DFT results

* a-In–Ga–Zn–O with cation ratio In:Ga:Zn = 1:3:6, O atom (bonded to 4 Zn; 3.30 Å from the defect) at an O vacancy (charge 0; the missing O was bonded to 1 Ga and 3 Zn; nearest metals Zn at 1.7 Å, Zn at 1.7 Å, Zn at 1.9 Å, Ga at 2.1 Å and Ga at 3.3 Å): r2SCAN (remark: such values missed their lab check; a learned potential made the glass; the sign means little, as η is near 1) quadrupole coupling C_Q of ¹⁷O -2.35 MHz, field-gradient asymmetry η 0.99
* non-crystalline Ga-Zn oxide of metal composition Ga:Zn = 5:1, O atom (bonded to 3 Ga; 3.05 Å from the defect) at an O vacancy (charge 0; the missing O was bonded to 3 Ga; nearest metals Ga at 1.6 Å, Ga at 1.7 Å, Ga at 2.3 Å, Ga at 3.2 Å and Ga at 3.3 Å): r2SCAN (remark: such values missed their lab check; a learned potential made the glass; includes a lasting rearrangement of the glass) quadrupole coupling C_Q of ¹⁷O 6.10 MHz, field-gradient asymmetry η 0.11